Calculated properties

initially adsorbate-free monoclinic ZrO2(001) (restructured, HF uptake of 5.6 molecules nm⁻²), removal of one surface atom as H2O(g), 1.07 nm² slab cell by rev-vdW-DF2//r2SCAN+rVV10 (remark: not checked against measurements; a rebuilt layer, which a real surface needn't reach; an upper bound) → lowest removal energy found among the sites, with any ligands supplied by the surface 1.15 eV
non-crystalline In–Ga–Zn oxide with [In]:[Ga]:[Zn] = 1:2:1, Ga atom (neighbours O at 1.85, 1.89, 1.92, 2.03 and 2.30 Å; nearest metal Ga at 2.92 Å), pristine structure from quench run 8 by LAK ΔSCF on r2SCAN geometries (remark: not checked against measurements; a learned potential made the glass) → Ga 2p core-level binding energy shift relative to the Ga average in the defect-free film 0.31 eV
tetragonal PbTiO3 [P4mm], Rh on Ti's site by HSE → max. stable charge state q 1 e
amorphous In-Zn mixed oxide with a molar In-to-Zn ratio of 1:5, Zn atom (bonded to 4 O at 1.92 to 1.98 Å), pristine structure from quench run 4 by r2SCAN with semicore states (remark: such values missed their lab check; a learned potential made the glass; the sign means little, as η is near 1) → C_Q(⁶⁷Zn) 19.9 MHz
BN [F-43m, cubic], complex of silicon substituting for boron and a vacant boron site (Si_B–Va_B), charge +1, Cs symmetry, atom: the defect's Si, with 4 N as neighbours by r²SCAN (remark: the ground state's spin is unsure) → single-atom spring constant k_max along the stiffest direction with all other atoms clamped 51.9 eV/Å², on-site force constant along the intermediate principal axis (all other atoms fixed) 48.2 eV/Å², minimum principal value of the onsite force-constant tensor Φ_ii (all other atoms clamped) 40.6 eV/Å²
Si2CN4 [Aea2], Zn on Si's site by DD-RSH-CAM (remark: this charge state isn't settled) → shortest Zn–N separation, defect charge -4 1.94 Å, Zn dopant offset from the lattice site at q = -4 0.14 Å
GaP, complex of magnesium substituting for gallium and a vacant phosphorus site (Mg_Ga–Va_P), charge +1, spin 1/2, about C3v symmetry, nucleus: Ga with 3 P at 2.32 Å, with the most spin, mean of 3 alike by HSE (remark: this charge is never the stable one; the isotropic part lacks core polarization) → ⁶⁹Ga principal hyperfine coupling constant (smallest in magnitude) 24.4 MHz, gallium-69 hyperfine parameter along the principal axis of second-strongest coupling 24.5 MHz, largest-magnitude principal value of the ⁶⁹Ga hyperfine tensor 115 MHz
nickel interstitial in amorphous TiSi2O6, defect charge +3, energetically preferred site of each cell, arithmetic mean over cells by r²SCAN (remark: this method missed its lab check; a learned potential made the glass; charge or spin leaves the guest in some cells; an electronic state is unsure) → minimum interatomic distance to Ni 1.88 Å
non-crystalline In–Ga–Zn oxide with [In]:[Ga]:[Zn] = 5:1:3, O atom (bonded to 3 In and 1 Zn; 3.38 Å from the defect) at an O vacancy holding one H (charge +1; as H on metal; the missing O was bonded to 2 In and 2 Zn; nearest metals Zn at 1.9 Å, Zn at 2.0 Å, In at 2.2 Å, In at 2.4 Å and Ga at 3.3 Å) by LAK on r2SCAN geometries (remark: such values missed their lab check; a learned potential made the glass) → oxygen-17 quadrupolar coupling C_Q 2.17 MHz
In2O3 (amorphous), In atom (bonded to 5 O; to 4 O without the defect; 2.54 Å from the defect) at interstitial H (charge -1; as a hydroxyl; nearest metals In at 2.5 Å, In at 2.6 Å, In at 2.8 Å, In at 2.9 Å and In at 3.0 Å) by r²SCAN (remark: such values missed their lab check, which had only other elements; a learned potential made the glass; it may ionize in a larger cell; metals trap two of the electrons, and in HSE06 such forms are almost never as stable as charge +1; includes a lasting rearrangement of the glass) → ¹¹⁵In quadrupolar coupling constant C_Q -253 MHz, electric-field-gradient (EFG) asymmetry η 0.73
adsorbate-free GaN(10-10), band of the C-H stretch of CH3 bonded to N (one mode per cell) at the reacting site after the step Hf(NMe2)4 → Hf(NMe2)3* + NMe2*, 1.0 nm² per periodic cell by rev-vdW-DF2 (remark: not checked against measurements; the product may have lower forms) → out-of-plane IR intensity per cell 0.0 km/mol
ordered Mg0.5Zn0.5O [Pmc21, orthorhombic], barium substituting for magnesium (Ba_Mg), ordered alloy by r2SCAN with HSE06 band edges + a polaron self-interaction correction (remark: the host's gap may be too narrow) → trap level E_t − E_v (+1/0) 0.57 eV, donor ionization energy (+1/0) 3.30 eV
F2 adsorption on OH- and H-covered Ge(100)-2×1, one OH and one H per dimer, all OH on the same side of the row, coverage 0.78 per nm², reacted: split into 2 × F (on Ge), 1 F-F bond opened by ωB97M-V//r2SCAN+rVV10 (remark: not checked against measurements) → ΔE_ads, reactive, from the gas phase (exothermic < 0) -6.60 eV
amorphous In-Zn mixed oxide with a molar In-to-Zn ratio of 2:1, O atom (bonded to 3 In and 1 Zn; 2.73 Å from the defect) at an O vacancy holding one H (charge -1; as H on metal; the missing O was bonded to 3 In; nearest metals In at 1.8 Å, In at 2.1 Å, In at 2.7 Å, In at 3.5 Å and In at 3.6 Å) by LAK on r2SCAN geometries (remark: such values missed their lab check; a learned potential made the glass; it may ionize in a larger cell; metals trap two of the electrons, and in HSE06 such forms are almost never as stable as charge +1) → oxygen-17 quadrupolar coupling C_Q -1.91 MHz
HCOOH* → CHOH* + O* on Ir(111) precovered with 1.9 hfac nm⁻², 1.61 nm² cell, hfac: hexafluoroacetylacetonate by harmonic transition-state theory on RPBE//rev-vdW-DF2 (remark: any barrier to entering the layer is left out) → log10(s_r) at 300 °C, with s_r the reactive sticking coefficient without blocking by the layer -20.0
ordered Hf0.5Zr0.5O2 [Pc, monoclinic], complex of tantalum substituting for hafnium and yttrium substituting for hafnium (Ta_Hf–Y_Hf), polar orthorhombic phase, Hf and Zr in alternate (001) planes, charge +1, spin 1/2, about C1 symmetry, nucleus: O with 2 Hf at 2.06 to 2.11 Å and 1 Zr at 2.18 Å, 2.71 Å from the atom with the most spin by r2SCAN on HSE06 geometries (remark: a lower, rearranged state exists; in a test radical the isotropic part was over 25% off the all-electron value) → ¹⁷O hyperfine coupling (A_xx + A_yy + A_zz)/3 -9.94 MHz, anisotropic ¹⁷O hyperfine coupling constant b (A∥ = a + 2b) -10.4 MHz